Computed values

crystal, space group, theory, result
TaAgAu2, "R3m, no. 160", r2SCAN, distance between the nearest tantalum and gold atoms 2.85 Å; distance between the nearest silver and gold atoms 2.93 Å
AgAsS2, "Cc, no. 9", r2SCAN, distance between the nearest arsenic and sulfur atoms 2.21 Å; distance between the nearest silver and sulfur atoms 2.59 Å
Ni4Rh4Ga, "I4/mmm, no. 139", r2SCAN, distance between the nearest rhodium and gallium atoms 2.53 Å; distance between the nearest nickel and rhodium atoms 2.57 Å
Sc7Cl12, "R3, no. 146", r2SCAN, distance between the nearest scandium and chlorine atoms 2.52 Å
RbAlMo2O8 (rubidium aluminium molybdate), "P-3m1, no. 164", r2SCAN, distance between the nearest molybdenum and oxygen atoms 1.72 Å; distance between the nearest aluminum and oxygen atoms 1.89 Å; distance between the nearest rubidium and oxygen atoms 3.03 Å
Na2NiRh2Se6, "C2/m, no. 12", r2SCAN, distance between the nearest nickel and selenium atoms 2.42 Å; distance between the nearest rhodium and selenium atoms 2.49 Å; distance between the nearest sodium and selenium atoms 2.97 Å
La6YMg5, "Cmmm, no. 65", r2SCAN, distance between the nearest lanthanum and magnesium atoms 3.39 Å; distance between the nearest lanthanum and yttrium atoms 3.54 Å
Zr3CoGe2, Pnma, r2SCAN, distance between the nearest cobalt and germanium atoms 2.38 Å; distance between the nearest zirconium and cobalt atoms 2.59 Å; distance between the nearest zirconium and germanium atoms 2.77 Å
Ba3NpHf2O9, P-3m1, r2SCAN, distance between the nearest hafnium and oxygen atoms 2.07 Å; distance between the nearest neptunium and oxygen atoms 2.22 Å; distance between the nearest barium and oxygen atoms 2.98 Å
SrMg22Zn6, "Fm-3m, no. 225", r2SCAN, distance between the nearest magnesium and zinc atoms 2.68 Å; dNN(Mg–Mg) 2.93 Å; distance between the nearest strontium and magnesium atoms 3.38 Å
Sc6ZnP2S3, C2/m, r2SCAN, distance between the nearest scandium and sulfur atoms 2.59 Å; distance between the nearest scandium and phosphorus atoms 2.60 Å; distance between the nearest scandium and zinc atoms 2.67 Å
EuMgZn, P-62m, r2SCAN, distance between the nearest magnesium and zinc atoms 2.91 Å; distance between the nearest europium and zinc atoms 3.15 Å